DFT results

rev-vdW-DF2 predicts that solid W(C5H4tBu)2Cl2 (molecular crystal, space group P21, hypothetical packing copied from the Mo analogue) has a d_avg(W–Cl) of 2.490 Å, a d_avg(W–C) of 2.325 Å, a closest approach of chlorine and hydrogen atoms in different molecules of 2.46 Å, a closest approach of carbon and hydrogen atoms in different molecules of 2.67 Å and a closest intermolecular H···H contact of 2.17 Å.